Simulation summary

crystal & space group & system & method & remark & result \\
\hline
amorphous InGaZnO$_4$ & - & Ga atom (bonded to 4 O; 3.26 Å from the defect) at an O vacancy holding one H (charge +1; as H on metal; the missing O was bonded to 3 In and 1 Ga; nearest metals In at 1.9 Å, In at 2.1 Å, Ga at 2.4 Å, In at 2.4 Å and Ga at 3.3 Å) & DFT (r2SCAN) & not checked against measurements; a learned potential made the glass; includes a lasting rearrangement of the glass; without the cell's charged background, about 0.2 eV higher per unit of positive charge; with the core hole its sign may differ & Ga 1s XPS binding energy shift (initial-state approximation) referenced to the mean of all Ga sites in the defect-free film -0.22 eV; initial-state Ga 1s core-level shift (CLS) from the same atom's binding energy in the pristine structure -0.05 eV \\
α-cristobalite SiO2(101) with 4.9 NH2 per nm² & - & band of the umbrella of CH3 bonded to N (3 modes per cell) at the reacting site after the step N-H* + Hf(NEtMe)4 → N-Hf(NEtMe)3* + HNEtMe, 1.6 nm² cell & r2SCAN+rVV10 & such values missed their lab check in r2SCAN+rVV10; one of several forms of this termination; the product may have lower forms & lowest harmonic normal-mode frequency within the band 1428 cm⁻¹; highest harmonic normal-mode frequency within the band 1438 cm⁻¹ \\
In-Zn-O in the amorphous phase (In:Zn at. ratio 1:2) & - & Zn atom (neighbours O at 1.88, 1.90 and 1.97 Å; H at 1.66 Å; nearest metal Zn at 2.77 Å; 1.66 Å from the defect) at interstitial H (charge 0; as H on metal; nearest metals Zn at 1.7 Å, In at 2.2 Å, Zn at 2.3 Å, Zn at 2.7 Å and In at 3.2 Å) & LAK on r2SCAN geometries & a learned potential made the glass; the structure isn't a minimum in HSE06; this form is never the stable one in HSE06 & s-like net spin within the atom's PAW radius -0.012 electrons; atomic p spin population (PAW sphere) 0.022 electrons; d contribution to the atomic spin moment inside the PAW sphere 0.075 electrons \\
TaN(001)/amorphous HfO$_2$/TaN(001) with an excess of 4.8 O atoms nm⁻² & - & O atom (bonded to 2 Hf at 2.01 to 2.10 Å and 1 Ta at 2.38 Å; 1.8 Å from the defect's centre; 2.2 Å into the amorphous HfO2 from the electrode's outer plane) at an O vacancy (3.8 Å into the amorphous HfO2 from the electrode's outer plane) in a stack & r2SCAN ΔSCF & atoms' shifts narrowly missed their lab check; one small model of the interface; the stack has a lower, rebuilt form; the oxide's binding energies are probably too high & XPS binding energy of O 1s with respect to the Fermi level, calibrated to a single experimental line 531.04 eV \\
In-Ga-O in the amorphous phase (In:Ga at. ratio 1:1) & - & Ga atom (bonded to 4 O; 3.98 Å from the defect) at an O vacancy holding one H (charge +1; as H on metal; the missing O was bonded to 1 In and 2 Ga; nearest metals Ga at 1.7 Å, In at 2.2 Å, Ga at 2.8 Å, In at 3.4 Å and Ga at 3.6 Å) & HSE06 on r2SCAN geometries & such values missed their lab check; a learned potential made the glass; includes a lasting rearrangement of the glass; the sign means little, as η is near 1 & ⁷¹Ga quadrupolar coupling constant C_Q -10.6 MHz \\
unmodified HfO$_2$(001) in the monoclinic phase & - & ordered monolayer of the carboxylic acid C3H6O2 (R-COOH → RCOO* + H*, R = ethyl, H* on a surface anion), molecules packed at 2.53 per nm², 2 to a cell & rev-vdW-DF2 & not checked against measurements; includes a rearrangement of the surface & energy change per molecule on reaction of the gas with the uncoated surface (negative if energy is released) -2.79 eV; ΔE$_{rxn}$ per unit area (vs uncoated surface + gas, negative if exothermic) -7.0 eV/nm² \\
C54 TiSi$_2$ (011) twin boundary with Co substituting for Ti & - & 0.88 solute atoms per nm², axes named a < b < c & LAK + Landauer transport & the same calculation in r2SCAN missed its lab check on pure metals' clean boundaries; the solute hardly binds there; the solute's site lies off the boundary plane; may not be converged & Δγ$_{GB}$ (specific resistance change from the clean GB) 0.58 fΩ m²; AR 1.39 fΩ m²; average probability of electron reflection 46.2 %; ballistic Landauer conductance per unit area 0.3312 ×10¹⁵ S/m² \\
N$_2$H$_4$(a) → NH$_2$NH(a) + H(a) on the Ru(10-15) facet & - & - & rev-vdW-DF2 & not checked against measurements & reaction energy with each species adsorbed separately -0.56 eV \\
F⁻ + AlF$_2$·THF channel in gas-phase DEA to the adduct AlF$_3$·THF & - & thf: tetrahydrofuran & B2GP-PLYP-D3(BJ)//ωB97X-D3(BJ) & not checked against measurements & 0 K thermochemical limit for the reaction 3.81 eV \\
reaction Ti(CH3CH(CH2)CH3)(N(CH3)2)2Cl* → Ti(CH3C(CH2)CH3)(N(CH3)2)2Cl* + H* on Al-terminated Al3Ti(110) & - & - & harmonic transition-state theory on r2SCAN+rVV10//rev-vdW-DF2 & the same calculation in rev-vdW-DF2 missed its lab check on barriers; may include the slab's own magnetism; further bonds break past the saddle & base-10 logarithm of the forward reaction rate constant in s⁻¹ at 200 °C 2.6; base-10 logarithm of the forward reaction rate constant in s⁻¹ at 300 °C 4.6; base-10 logarithm of the forward reaction rate constant in s⁻¹ at 400 °C 6.0; log₁₀(k_−1/s⁻¹), reverse step, per site with θ = 1 for each reacting adsorbate, T = 300 °C 7.0 \\
amorphous Si3N4 with 4.3 NH2 and 4.3 NH per nm² & - & reaction N-H* + Ru(EtCp)2 → N-Ru(EtCp)* + EtCpH (Ru(EtCp)2 = bis(ethylcyclopentadienyl)ruthenium) at a full inhibitor layer of 2,2,6,6-tetramethyl-3,5-heptanedione (enol) (bound by Hthd + NH2* → C11H19O2* + NH3; 1.7 per nm²), 1.16 nm² cell & rev-vdW-DF2//r2SCAN+rVV10 & not checked against measurements; from a constrained structure, not a true saddle; its edge-sharing tetrahedra may be unusually reactive; one patch of a glass that a learned potential made; the slab has a lower form & energy of the transition state with respect to the separated reactants 7.65 eV; E$_a$ from the adsorbed state 8.38 eV; transition-state energy difference between the inhibited and uninhibited surfaces (inhibited − uninhibited, each at its best site) 6.02 eV \\
SrTiO$_3$ (perovskite, 8 f.u.) with 1 Mg-for-Ti and 2 Ta-for-Ti substitutions & - & lowest-energy config. found, stress = 0, SG P1, pseudocubic a ≤ b ≤ c & PBEsol on r2SCAN+rVV10 geometries & not checked against measurements; its symmetry isn't settled & mean Born effective charge Z*$_{aa}$ of O -2.97 e; average Born effective charge of O along the b axis -2.97 e; Born effective charge along c averaged over all O ions -2.94 e \\
bulk Al2O3 & R-3c & etch reaction 1/2 Al2O3(s) + 3 HCl(g) + pyridine(g) → AlCl3(py)(g) + 1.5 H2O(g) (py = pyridine) & RPBE//r2SCAN+rVV10 & only r2SCAN+rVV10 has a lab check's verdict & overall ΔE per removed atom -0.89 eV \\
an adlayer of AlCl on Al/Ir-terminated IrAl(110) & - & 1.02 nm² cell & RPBE//rev-vdW-DF2 & not checked against measurements & mean adsorption energy per adsorbate at 1.0 per nm² (negative values mean binding) -2.98 eV; mean adsorption energy per adsorbate at 2.9 per nm² (negative values mean binding) -2.93 eV; mean adsorption energy per adsorbate at 3.9 per nm² (negative values mean binding) -2.93 eV; mean adsorption energy per adsorbate at 4.9 per nm² (negative values mean binding) -2.79 eV; mean adsorption energy per adsorbate at 5.9 per nm² (negative values mean binding) -2.72 eV; mean adsorption energy per adsorbate at 6.8 per nm² (negative values mean binding) -2.62 eV \\
bare Si(100) slab with p(2×2) dimer buckling & - & C atom (in C6H7; bonded to 3 C, and to Si of the surface) of reacted Pt(MeCp)Me3 (split into C8H13Pt (on Si) and CH3 (on Si)), adsorption density 0.85 nm⁻² & HSE06 ΔSCF on r2SCAN+rVV10 geometries & its lab check passed, but had no case like this; other products may be lower & C 1s binding energy (referenced to the vacuum level of the adsorbate-free surface, calibrated to one measured line) 289.89 eV \\
baddeleyite-type (P21/c) HfO$_2$ with 6.25% W substitution and 3.12% charge-compensating vacancies, both as a share of cation sites & - & zero external stress, random alloy modelled by one Hf$_{29}$W$_2$O$_{64}$ SQS & hybrid DFT (HSE06) & not checked against measurements & shortest axis of the pseudocubic unit cell 5.119 Å; middle pseudocubic lattice parameter 5.168 Å; long-axis lattice parameter of the pseudocubic cell 5.274 Å \\
free pair of neutral magnesium and argon atoms & - & lowest-energy state found, with respect to the isolated atoms & scalar-relativistic PBE0 & not checked against measurements & interaction energy at a separation of 1.5 Å 11.08 eV; interaction energy at a separation of 1.6 Å 7.725 eV; interaction energy at a separation of 1.8 Å 3.937 eV; interaction energy at a separation of 2 Å 2.173 eV; interaction energy at a separation of 2.2 Å 1.290 eV; interaction energy at a separation of 2.4 Å 0.801 eV \\
zinc blende GaP & - & gallium-site lanthanum, neutral defects at 1e20 cm⁻³ & r2SCAN + T-matrix and Boltzmann transport & this method missed its lab check; rough, as an atom is too loosely held to be harmonic & phonon thermal conductivity at 300 K with the defect's mass mismatch but unchanged force constants 47.8 W/(m K); κ$_{lat}$ at 300 K with the defect modeled as a pure force-constant perturbation 29.3 W/(m K) \\
2H-MoSe2 (P63/mmc) with P on 6.25% of the Se sites (2.0×10²¹ cm⁻³) & - & bulk layered crystal, periodic array of neutral dopants, at the undoped r2SCAN+rVV10 lattice, no spin-orbit coupling & TASK on r2SCAN+rVV10 geometries & not checked against measurements; its carriers are neither clearly free nor bound & energy of the conduction valley at 0.25 of the way from K to H relative to the band edge (undoped host) 0.032 eV; change on doping in the energy of the conduction valley at 0.25 of the way from K to H relative to the band edge -0.047 eV; depth of the valence valley at K below the valence band edge (undoped host) 0.330 eV \\
Te on S's site in free-standing monolayer 2H-WS2 & - & - & rev-vdW-DF2 & not checked against measurements & neutral-defect formation energy with μ_Te from solid Te and μ_S from α-S 1.34 eV \\
CCHCHCHC adsorbed on Si-terminated Mo5Si3(110) & - & - & RPBE//rev-vdW-DF2 & the same calculation in rev-vdW-DF2 missed its lab check & formation energy relative to CH$_4$(g) and H$_2$(g) 7.25 eV \\
SiO$_2$ on polar-face GaN & - & Si atom (bonded to 4 O at 1.58 to 1.66 Å; 4.4 Å from the defect's centre; 2.4 Å into the amorphous SiO2 from the interface at the N face (000-1) of GaN) at interstitial H (charge -1; 4.0 Å into the amorphous SiO2 from the interface at the N face (000-1) of GaN) in a stack & r2SCAN ΔSCF on HSE06 geometries & atoms' shifts narrowly missed their lab check; one small model of the interface; atoms move off their sites; the frozen core made Si's shifts 12% too large in test molecules; not converged with the cell's size & Si 2p CLS vs. mean BE inside defect-free a-SiO$_2$ -1.37 eV \\
amorphous In-Ga-Zn-O (In:Ga:Zn = 1:3:6) & - & In atom (with a share of the trapped electrons; neighbours O at 2.09, 2.13, 2.31 and 2.32 Å; nearest metal Zn at 2.60 Å; 4.65 Å from the defect) at interstitial H (charge -1; as a hydroxyl; nearest metals Zn at 2.4 Å, Zn at 2.5 Å, Zn at 2.6 Å, Ga at 2.6 Å and Zn at 3.0 Å) & DFT (r2SCAN) & not checked against measurements; a learned potential made the glass; metals trap two of the electrons, and in HSE06 such forms are almost never as stable as charge +1; includes a lasting rearrangement of the glass; without the cell's charged background, about 0.2 eV higher per unit of positive charge; with the core hole its sign may differ & In 1s XPS binding energy shift (initial-state approximation) referenced to the mean of all In sites in the defect-free film -0.24 eV; initial-state In 1s core-level shift (CLS) from the same atom's binding energy in the pristine structure -0.05 eV \\
4H-SiC & - & carbon-site zirconium, polytype 4H, C k-site, charge state +1, 1 unpaired e⁻, Zr relaxed off-site, carrier scattering excluded, N$_{def}$ = 1E20/cm³, 300 K, single-mode RTA & HSE06 (partly with r2SCAN force constants) + T-matrix and Boltzmann transport & the same calculation in r2SCAN missed its lab check on dopants that give free carriers; the defect's scattering is probably a little low; leaves out scattering by the defect's spin or reorientation; from a small supercell, whose images affect the defect strongly & phonon frequency at 50% cumulative lattice thermal conductivity 2.1 THz; phonon mean free path ℓ at which the normalised accumulated κ is 50% 2400 nm \\
bare Ge(100) slab with p(2×2) dimer buckling & - & Si atom (in SiH3; bonded to 3 H, and to Ge of the surface; one of 2 alike) of reacted Si2H6 (split into 2 × SiH3 (on Ge)), adsorption density 0.78 nm⁻² & PBEsol ΔSCF on r2SCAN+rVV10 geometries & not checked against measurements; other products may be lower & ΔBE(Si 2p3/2) vs. Si bonded to 3 H and Si in Si$_2$H$_6$(g) -1.92 eV \\
gas-phase dissociative ionization e⁻ + AlMe2(SiMe3) → AlMe(SiMe3)⁺ + CH3 + 2 e⁻ & - & - & PBE0-D3(BJ)//ωB97X-D3(BJ) & not checked against measurements & 0 K thermochemical limit for the reaction 8.97 eV \\
gas-phase dissociation TaCl(OEt)⁺ → TaCl⁺ + OEt & - & - & ωB97M-V//ωB97X-D3(BJ) & not checked against measurements; a ground state's spin is unsure; a structure keeps a stray imaginary mode & dissociation energy at 0 K 5.76 eV \\
one adsorbed H atom on an Al(111) substrate & - & - & transition-state theory on RPBE with r2SCAN+rVV10's prefactor & the same calculation in r2SCAN+rVV10 missed its lab check on barriers & hop frequency per pathway in the easiest direction at 25 °C 5.8e+10 s⁻¹; hop frequency per pathway in the easiest direction at 100 °C 1.9e+11 s⁻¹; hop frequency per pathway in the easiest direction at 250 °C 7.7e+11 s⁻¹ \\
gaseous Si(tBu)F3 & - & name: (tert-butyl)trifluorosilane & ωB97M-V//ωB97X-D3(BJ) & - & energy change of the cation on relaxation from the neutral geometry -0.97 eV \\
free pair of neutral silver and hafnium atoms & - & lowest-energy state found, with respect to the isolated atoms & scalar-relativistic CCSD(T) & not checked against measurements; lacks spin-orbit coupling, which matters here & interaction energy at a separation of 1.1 Å 148.5 eV; interaction energy at a separation of 1.2 Å 94.32 eV; interaction energy at a separation of 1.3 Å 60.40 eV; interaction energy at a separation of 1.4 Å 38.69 eV; interaction energy at a separation of 1.5 Å 24.82 eV; interaction energy at a separation of 1.6 Å 15.94 eV \\
bare Mo(110) surface & - & surface Mo atom (bonded to 10 Mo, and to N and Si of the adsorbate; 0.1 Å above the adsorbate-free surface's top heavy atom) beside reacted SiMe2(NMe2)2 (split into C5H15N2Si (on Mo) and CH3 (on Mo)), adsorption density 0.89 nm⁻² & r2SCAN+rVV10 & other products may be lower & shortest Mo–Mo bond length 2.71 Å; longest Mo-Mo bond distance 3.17 Å; Mo–N bond length to the adsorbate 2.29 Å; Mo–Si bond length to the adsorbate 2.73 Å \\
amorphous In-Ga-Zn oxide (In:Ga:Zn = 1:1:4) & - & O atom (bonded to 1 In and 3 Zn; 2.91 Å from the defect) at an O vacancy (charge 0; the missing O was bonded to 1 In, 1 Ga and 1 Zn; nearest metals Ga at 1.4 Å, Zn at 1.5 Å, In at 2.8 Å, Ga at 3.3 Å and Zn at 3.5 Å) & DFT (r2SCAN) & not checked against measurements; a learned potential made the glass; with the core hole its sign may differ & O 1s XPS binding energy shift (initial-state approximation) referenced to the mean of all O sites in the defect-free film 0.23 eV; initial-state O 1s core-level shift (CLS) from the same atom's binding energy in the pristine structure 0.02 eV \\